DFT results

AlGaS3 (C2/m, monoclinic)
functional: PBE
electron band mass: 0.17 m_0

NiPd (R-3m, rhombohedral), (11-20) facet, 9.3 Å slab
functional: PBEsol
net magnetic moment μ: 0.5 μ_B/atom

rock-salt AgBr (Fm-3m), neutral Ag vacancy, 32-atom cell, Ag-rich
functional: LDA
remark: doubtful: it includes the strain energy of another functional's geometry
defect formation enthalpy ΔH_f: 0.0 eV

Si2GeO6 (C2)
functional: BLYP+D3
remark: doubtful
reciprocal of the direction-averaged inverse hole effective mass: 3.313 m_0

ordered Hf0.5Zr0.5 (P-6m2, hexagonal), (11-20) facet, 6.3 Å slab
functional: PBEsol
average nearest-neighbor distance: 2.978 Å
geometric slab thickness excluding atomic radii: 4.476 Å
separation of the closest pair of atoms: 2.975 Å

face-centered cubic Pd, (111) facet, 11.4 Å slab
functional: r²SCAN
specific surface energy: 1.5 J/m^2
experiment: Pd (fcc, Fm-3m): mean surface energy = 2.1 J/m²

ordered Sn0.2Si0.3Ge0.5 (Cm, monoclinic), neutral vacancy on the Ge sublattice (site 4 of 5), 30-atom simulation cell
functional: HSE06
net spin magnetic moment per cell: 2 Bohr magnetons
maximum local spin moment: 0.151 Bohr magnetons

Ta2MoCo (Fm-3m), (110) surface, 4.5 Å film
functional: rev-vdW-DF2
work function φ: 4.6 eV